First-principles data

r²SCAN+rVV10 predicts that trigonal Ti2Ga3N (space group P-3m1, No. 164) has an atomic volume of 14.1 Å3/atom.
DFT-r2SCAN gives monoclinic ScIrO4 (space group P21/c, No. 14) a compression modulus of 193 GPa.
DFT-PBEsol predicts that monoclinic HfTaMoPb (space group C2/m, No. 12) has a density of 13.26 g/cc, an energy relative to competing phases of 80 meV per atom and a total density of states (TDOS) at EF of 0.92 per eV per atom.
a fit to the RPA's screening (on r²SCAN's bands) gives ZnBeS2 (space group Pna21) a screening wave vector of 1.31 Å⁻¹.
DFT-r2SCAN predicts that orthorhombic CoNi3Sb4 (space group Pmma, No. 51) has an atomic volume of 17.0 Å3/atom.
DFT-HSE06 gives monoclinic HfTi2O6 (space group C2/m, No. 12) a theoretical energy gap of 4.66 eV.
DFT-r2SCAN gives tetragonal dihafnium nitride (Hf2N) (space group I41/amd, No. 141) a compression modulus of 191 GPa.
DFT-HSE06 gives Bi3SbSe6 (space group P21/m) a theoretical energy gap of 1.15 eV.